Formula & Space group & System & Functional & Remark & ΔE_sub [eV] \\
\hline
bcc Fe & - & substitutional silver (AgFe), substituted fraction x = 1/32 & GGA-PBEsol & - & 1.96 \\
In2Ga3AlN6 & P3m1 & O substituting for N (site 6 of 6), 1 in 24 & MACE-MPA-0 (machine-learned potential) & - & -2.13 \\
CdHg₂ZnTe₄ & I4̄ & substitutional gallium impurity at the cadmium site (GaCd), substituted fraction x = 1/4 & PET-OMAD-S (machine-learned potential) & - & 0.27 \\
CrFeO₃ & R3̄ & substitutional cadmium impurity at the iron site (CdFe), substituted fraction x = 1/8 & r²SCAN & doubtful & 1.95 \\